Simulation summary

MgLa2CoC (space group P4/mmm), Al substituting for Co, 1 in 6 by DFT-r2SCAN -> substitution energy -0.19 eV